Relaxed structures from a DFT study of interstitial Ga near the interface of amorphous HfO2 on amorphous InGaZn4O7

They can include metastable forms and reference structures, such as a clean host or a free molecule. Learned potentials proposed many of the starting structures, and made any amorphous part.

A periodic cell (Ga23Hf80In22O314Zn88, charge +3), relaxed in HSE06:
527
Lattice="11 11 0 -11 11 0 0 0 26.5684" pbc="T T T"
O -6.612 8.613 0.026
O 4.369 8.555 0.087
O 2.933 6.389 0.571
O -0.059 7.088 0.554
O -0.094 18.108 0.561
O 2.928 17.448 0.662
In 1.496 2.546 0.862
O -4.268 8.966 0.942
O 6.725 8.953 0.937
O -1.304 9.47 0.926
In 1.448 13.512 0.865
O -1.31 20.508 0.89
Zn -3.679 7.109 1.148
O -9.095 10.02 1.132
Zn 0.114 10.791 1.079
Zn -3.672 18.107 1.127
Zn 0.086 21.82 1.124
O -4.848 5.55 1.343
O 1.852 9.947 1.348
O -4.845 16.556 1.33
O 1.168 4.483 1.417
Zn 2.839 8.331 1.379
Zn -8.119 8.376 1.391
Zn 5.873 12.761 1.442
O -5.802 10.989 1.518
O 5.129 10.951 1.517
Zn -5.091 12.814 1.482
O 1.246 15.471 1.463
In -3.036 10.494 1.604
In 7.937 10.487 1.595
O -0.138 1.59 2.044
Zn 4.392 6.017 1.955
O -0.152 12.574 2.037
Zn 4.403 17.024 1.992
Zn 3.277 11.042 2.141
Zn -7.664 11.086 2.079
Zn -0.837 7.889 2.213
Zn -0.862 18.897 2.194
O -3.191 12.427 2.298
O 7.805 12.416 2.297
Zn 5.487 9.14 2.539
Zn -5.483 9.157 2.548
O -8.373 12.865 2.457
O 2.607 12.853 2.473
O 5.377 14.226 2.573
O -2.125 4.11 2.701
Zn -4.101 4.355 2.724
O -5.584 14.239 2.659
O -2.108 15.122 2.695
Zn -4.083 15.397 2.722
Ga -1.719 2.353 2.789
O -2.586 7.235 2.803
O -6.821 7.829 2.84
O 4.164 7.797 2.838
Ga -1.712 13.361 2.782
O -2.593 18.238 2.804
Zn 1.437 5.174 3.163
Zn 1.46 16.175 3.204
O 3.415 5.419 3.585
O 7.015 9.942 3.585
O -3.969 9.953 3.596
O 3.44 16.426 3.618
Zn 0.971 1.853 3.734
O 0.098 6.511 3.659
Zn 0.972 12.851 3.735
In 3.724 14.206 3.732
O 0.103 17.51 3.663
In -7.277 14.222 3.75
O -0.749 9.172 3.935
O -0.737 20.183 3.904
O -7.048 10.578 3.952
O 3.964 10.566 3.997
In -1.976 5.695 4.138
In -1.957 16.697 4.142
O 1.707 3.542 4.402
Zn 8.192 8.666 4.436
Zn -5.251 11.237 4.394
Zn 5.755 11.231 4.4
O 1.723 14.537 4.428
O -1.055 1.876 4.518
Zn -2.79 8.679 4.457
O -1.047 12.88 4.514
O -3.924 4.873 4.634
Ga 3.587 7.039 4.595
O 2.171 8.354 4.596
O -3.9 15.876 4.643
Ga 3.587 18.05 4.611
O 2.17 19.366 4.571
Zn -0.863 10.944 4.741
Zn 10.123 10.942 4.737
Ga 0.388 7.949 4.786
Ga 0.387 18.956 4.777
O 5.003 13.081 5.041
O -9.725 11.314 5.092
O 1.274 11.308 5.105
O -6.013 13.074 5.053
Ga -8.265 10.04 5.159
Ga 2.728 10.029 5.179
Zn -4.65 14.363 5.491
Zn 6.353 14.367 5.516
O -2.733 7.185 5.684
O -5.953 7.41 5.664
O 5.046 7.399 5.657
O -2.721 18.192 5.68
Zn 1.044 4.69 5.897
O -0.957 4.96 5.861
Zn 1.052 15.686 5.914
O -0.947 15.961 5.87
Zn -1.436 3.065 6.113
Zn -4.493 6.154 6.078
O -2.107 10.41 6.122
O 8.887 10.412 6.12
Zn -1.434 14.066 6.11
Zn -4.486 17.153 6.077
O 2.388 6.088 6.255
O 2.388 17.102 6.262
O -4.994 10.856 6.378
O 6.003 10.858 6.385
O 0.078 7.925 6.588
O 0.078 18.936 6.578
Ga 1.186 1.347 6.655
Zn -5.636 8.985 6.748
Zn 5.358 8.981 6.738
Ga 1.189 12.346 6.662
O -3.235 13.423 6.739
O 7.765 13.424 6.749
Zn -6.326 12.309 6.787
Zn 4.672 12.316 6.781
O 0.474 2.997 6.915
O -7.697 9.519 6.868
O 3.299 9.504 6.889
Ga -3.319 11.512 6.942
Ga 7.677 11.512 6.949
O 0.472 13.993 6.928
O -5.635 15.528 6.895
O 5.365 15.533 6.907
In -1.541 6.562 7.328
In -1.534 17.565 7.327
Zn -0.819 9.564 7.372
O -8.148 12.134 7.408
O 2.855 12.129 7.416
Zn -0.82 20.569 7.364
Zn 3.706 5.301 7.488
Zn 3.705 16.306 7.496
Zn 1.986 7.659 7.553
Zn 1.985 18.662 7.556
O 0.118 0.292 7.719
O 0.122 11.287 7.723
O -3.352 5.518 8.011
O -3.35 16.522 7.999
O 6.346 8.34 8.346
O -4.653 8.342 8.355
In -4.403 14.666 8.418
In 6.591 14.667 8.434
Ga -8.326 10.466 8.466
Ga 2.672 10.46 8.479
O -5.748 13.038 8.505
O 5.247 13.036 8.511
Zn 0.648 3.893 8.713
O -0.307 5.583 8.731
Zn 0.646 14.891 8.725
O -0.309 16.582 8.737
O -1.607 8.39 8.759
O -3.297 11.263 8.751
O 7.697 11.263 8.758
O -1.606 19.397 8.753
O 1.476 20.094 8.839
O 2.615 4.157 8.9
O 3.494 6.899 8.851
O 1.475 9.086 8.854
O 2.616 15.155 8.905
O 3.496 17.9 8.857
Zn -7.667 13.368 9.206
Zn 3.327 13.36 9.216
Ga 0.264 0.926 9.45
Zn 4.641 8.36 9.442
Zn -6.358 8.361 9.459
Ga 0.261 11.917 9.454
In -4.25 6.465 9.613
O -6.791 10.26 9.588
O 4.206 10.255 9.604
Zn -5.235 11.544 9.603
Zn 5.755 11.544 9.619
In -4.248 17.462 9.604
O -0.312 2.594 9.8
In -3.29 9.347 9.803
In 7.704 9.348 9.795
O -8.935 11.787 9.834
O 2.06 11.775 9.843
O -0.298 13.588 9.818
O -5.638 15.914 10.04
O 5.365 15.907 10.051
In -0.063 8.937 10.284
In -0.065 19.95 10.271
In 3.316 5.521 10.445
O -0.868 10.872 10.398
O 10.134 10.886 10.403
Zn -2.727 12.363 10.429
Zn 8.272 12.358 10.438
O -3.617 14.134 10.405
O 7.374 14.122 10.417
Ga -0.722 5.928 10.457
In 3.322 16.515 10.451
Ga -0.717 16.932 10.465
O 6.073 7.996 10.843
O -2.565 6.122 10.886
O -4.927 7.997 10.854
O -2.564 17.125 10.886
O -6.899 13.106 11.035
O 0.51 7.134 11.089
O -4.077 10.992 11.09
O 6.919 10.989 11.103
O 4.082 13.094 11.051
O 0.511 18.149 11.076
Zn -5.409 14.372 11.364
Zn 5.575 14.353 11.366
O -2.063 8.87 11.498
In -7.632 11.001 11.514
In 3.347 10.983 11.532
O -2.069 19.877 11.487
Zn -2.569 4.27 11.635
Zn -2.563 15.274 11.637
O -0.575 4.564 11.707
O -0.565 15.563 11.712
Zn -0.238 2.639 11.753
Zn -0.226 13.629 11.77
O -9.375 9.824 11.901
O 1.617 9.818 11.948
O 2.319 4.629 12.077
O 3.719 6.921 12.081
O 2.32 15.605 12.078
O 3.718 17.924 12.063
Zn 2.061 18.967 12.138
Zn 2.056 7.963 12.165
Zn -1.568 10.619 12.244
Zn 9.402 10.62 12.244
O -1.907 12.604 12.298
O 9.091 12.605 12.321
Zn -8.22 13.705 12.367
Zn 2.747 13.666 12.397
Zn -2.677 7.378 12.543
Ga 5.184 7.957 12.534
Zn -2.69 18.389 12.533
Ga -5.817 7.954 12.557
O -6.266 9.748 12.581
O 4.728 9.739 12.598
O 1.053 1.873 12.928
Zn -4.603 10.798 12.933
Zn 6.379 10.795 12.949
O 1.024 12.837 12.984
Zn 0.562 5.463 13.054
Zn 0.598 16.43 13.054
O -5.818 15.033 13.185
O 5.161 15.004 13.191
O -4.439 7.038 13.42
O 6.548 7.064 13.427
O -7.234 11.965 13.446
O 3.74 11.944 13.461
O -2.812 4.101 13.569
Zn 3.511 5.145 13.615
Zn -9.941 10.89 13.576
O -2.791 15.122 13.575
Zn 3.493 16.088 13.628
Zn 1.051 10.862 13.686
O 1.391 7.126 13.78
O -4.433 12.626 13.798
O 6.549 12.608 13.821
O 1.397 18.116 13.756
O -1.459 6.638 13.912
O -0.796 9.975 13.896
Ga -2.71 13.29 13.857
Ga 8.27 13.272 13.883
O -1.459 17.695 13.9
O -0.787 20.998 13.89
Zn -4.502 5.103 13.972
Zn -4.476 16.117 13.985
Zn -0.266 8.11 14.331
O -3.84 9.616 14.309
O 7.186 9.624 14.327
Zn -0.238 19.141 14.272
O 2.995 3.23 14.382
O 2.951 14.2 14.402
O -0.077 4.249 14.604
Zn -6.882 10.274 14.561
Zn 4.07 10.267 14.597
O -0.045 15.287 14.643
O -6.459 8.191 14.697
Hf -6.166 13.252 14.671
Hf 4.806 13.252 14.678
O 4.528 8.228 14.77
O -8.78 9.713 14.776
Hf 1.177 2.722 14.925
O 2.183 9.735 14.898
Hf 1.131 13.684 14.987
O 9.265 12.511 15.236
O -1.687 12.553 15.194
Hf -1.745 5.2 15.329
Hf -1.686 16.287 15.349
Hf 2.581 7.726 15.409
Hf -2.254 10.35 15.38
Hf 8.758 10.372 15.401
Hf 2.627 18.695 15.352
O 3.134 5.781 15.452
Hf -4.475 7.852 15.517
Hf 6.52 7.884 15.513
O -9.955 11.863 15.476
O 3.101 16.744 15.45
O -3.732 5.895 15.625
O 0.962 11.855 15.618
O -3.699 16.942 15.624
O -6.233 11.696 16.021
O 4.759 11.701 16.023
O -2.523 8.359 16.099
O -5.855 14.773 16.082
O 5.087 14.765 16.081
O 0.673 19.071 16.117
O -2.901 3.708 16.223
O 0.637 7.965 16.16
O -2.495 19.402 16.163
O -2.769 14.81 16.268
Hf -9.656 10.235 16.631
O -3.455 11.487 16.566
O -0.78 10.013 16.672
O 7.558 11.415 16.689
O -0.704 21.084 16.659
O 1.833 3.424 16.754
O 1.837 14.287 16.815
Hf 1.293 10.249 16.856
O 5.385 6.544 17.02
O -5.613 6.573 17.018
O -5.105 9.1 17.019
O 5.891 9.11 17.027
Hf 3.498 4.687 17.143
O -1.217 6.01 17.115
O -8.038 8.776 17.079
Hf 3.376 15.618 17.138
O -1.127 17.093 17.128
O 2.903 8.758 17.19
Hf -2.25 13.091 17.227
Hf 8.701 13.08 17.293
Hf -4.418 4.717 17.393
Hf -0.933 8.031 17.439
Hf -4.355 15.746 17.388
Hf -0.892 19.093 17.439
Hf -5.147 11.06 17.651
Hf 5.773 11.099 17.671
O -0.803 3.499 17.83
O -9.239 11.834 17.994
O 1.924 11.643 18.099
O -0.728 14.523 18.058
Hf -6.53 7.927 18.164
Hf 4.502 7.951 18.164
O -0.862 12.038 18.324
O 2.946 17.221 18.346
O 3.024 6.272 18.369
O -3.72 13.871 18.358
O 7.279 13.932 18.432
O -0.887 0.988 18.545
Hf 0.916 2.72 18.472
Hf 0.91 13.26 18.508
O 4.879 15.299 18.522
O -6.008 15.321 18.56
O 0.616 20.384 18.585
O 0.338 9.3 18.651
O -3.299 5.849 18.796
O -3.276 16.869 18.794
O -2.263 8.619 18.93
O -6.331 9.889 18.94
O 2.548 3.822 19.049
O 4.713 9.886 18.974
O -3.523 11.268 19.034
O -2.177 19.648 18.988
O 7.327 11.417 19.145
Hf -1.366 5.147 19.152
O -5.931 12.475 19.207
O 4.957 12.505 19.17
O 2.338 14.762 19.197
Hf -1.414 16.071 19.214
O 0.23 6.699 19.331
Ga -10.147 11.119 19.42
O 0.298 17.877 19.409
Hf -1.669 10.582 19.574
Hf 9.005 10.619 19.718
O -5.402 7.418 19.838
O 5.621 7.415 19.832
Hf 1.881 5.657 20.04
O 0.295 4.181 20.104
Hf -6.739 14.198 20.09
Hf 4.185 14.202 20.081
Hf 1.869 16.582 20.105
Hf -3.346 7.559 20.241
Hf -3.756 12.984 20.339
Hf -3.347 18.587 20.291
O 0.847 1.726 20.433
O -2.175 3.626 20.398
Hf 1.078 8.794 20.403
O -2.312 14.625 20.39
Hf 0.994 19.527 20.406
O -8.705 10.364 20.526
O 0.651 12.971 20.516
Hf 7.244 13.114 20.517
O 2.399 10.301 20.638
Hf -6.614 10.953 20.564
Hf 4.351 10.991 20.569
O -0.001 15.642 20.696
O 2.725 18.544 20.683
O 2.687 7.519 20.751
O -1.935 6.325 20.935
O -2.003 12.109 20.856
O -0.201 21.236 20.894
O -0.129 10.338 21.043
O 9.009 12.175 21.023
O -1.985 17.381 20.992
O -5.071 14.409 21.123
O 5.871 14.526 21.114
O 3.338 12.666 21.241
O 3.49 15.938 21.235
O 3.447 4.833 21.259
O -2.633 9.473 21.292
O 8.256 9.538 21.33
O -7.56 12.627 21.315
O -4.815 11.487 21.409
Hf -0.714 2.761 21.473
O 6.12 11.549 21.464
Hf -0.946 13.719 21.569
Hf -6.338 7.379 21.693
Hf 4.71 7.373 21.686
O -6.267 9.434 21.873
O 4.72 9.432 21.873
Hf 1.583 11.728 21.888
O -4.271 7.906 22.128
O -0.025 7.981 22.057
Hf -9.251 11.704 22.136
O -0.049 19.04 22.139
O 6.714 7.957 22.16
O 1.223 5.802 22.264
O 1.363 16.947 22.356
O 5.761 5.856 22.587
Hf -4.307 9.961 22.604
Hf -0.797 16.882 22.562
O -5.38 5.902 22.696
Hf -1.028 6.14 22.736
Hf 6.547 10.025 22.733
O -3.192 13.512 22.673
O 7.561 13.495 22.714
O 1.456 2.984 22.782
O -0.141 1.026 22.935
Hf -1.038 9.826 22.856
Hf 9.864 9.92 22.874
O 1.64 14.155 22.93
O -0.852 4.088 22.967
O -0.193 12.123 22.952
Hf -4.529 15.044 23.019
Hf 2.69 4.465 23.104
O 1.503 9.697 23.059
O -9.222 9.774 23.109
Hf 6.399 15.086 23.075
O -0.734 14.938 23.184
Hf 2.835 15.596 23.16
O 3.607 7.349 23.363
Hf 1.592 7.627 23.408
O 3.555 18.386 23.42
O -2.881 5.47 23.528
O -2.743 16.462 23.511
Hf 1.532 18.748 23.523
O -2.703 10.787 23.57
O 8.244 10.88 23.581
O -6.512 14.487 23.619
O -2.038 8.022 23.676
O 4.519 14.456 23.669
O 2.321 11.935 23.838
O -2.166 19.294 23.794
O -8.649 12.009 24.031
Hf -3.884 18.081 24.109
Hf -3.967 7.102 24.153
O 5.678 11.556 24.255
O -5.29 11.714 24.307
O -4.828 8.969 24.449
O -0.002 6.736 24.545
O 6.049 8.878 24.499
Hf 0.484 13.417 24.533
O -0.081 17.718 24.492
Hf 0.453 2.341 24.573
Hf -3.252 12.452 24.614
O 2.399 5.691 24.709
Hf 7.629 12.484 24.654
O -0.192 20.675 24.724
Zn -1.92 4.067 24.81
O -0.313 9.699 24.812
O 2.409 16.659 24.844
Hf 3.998 12.838 24.896
Hf -6.899 12.923 24.947
Zn -1.91 15.108 24.908
O -1.519 2.064 25.017
O -3.889 14.506 24.982
O 7.135 14.55 25.033
Hf 1.791 10.373 25.068
O -1.487 13.103 25.117
O 5.61 6.083 25.219
O -5.419 6.092 25.282
O 2.109 8.35 25.253
Hf -9.104 10.383 25.273
Hf 3.906 7.104 25.431
O 2.055 19.331 25.381
O 2.314 3.03 25.536
Hf 3.867 18.093 25.488
O -0.079 4.114 25.586
O 2.349 13.904 25.587
Hf -1.147 8.102 25.708
O -0.046 15.107 25.72
Hf -1.164 19.122 25.658
O 3.629 10.988 25.786
O -2.859 7.102 25.926
O -7.28 11.07 25.858
O -2.828 18.043 25.923
O 0.772 0.918 26.114
Hf 5.526 10.144 26.083
Hf -5.398 10.189 26.069
O 0.782 11.881 26.072
Hf 1.06 5.625 26.318
O -3.671 11.349 26.305
O 7.244 11.363 26.326
Zn -5.087 15.415 26.296
Zn 5.885 15.365 26.346
O 5.067 13.569 26.39
Hf 1.044 16.64 26.405
O -5.986 13.684 26.502
